Calculated properties

When Ge3S5Te [P31m] is calculated with HSE06 hybrid DFT, the computed band gap is 0.80 eV.
When CN4Sn2 [Aea2] (ε_[001] = -1.2%, uniaxial) is calculated with HSE06 hybrid DFT, the computed band gap is 2.98 eV.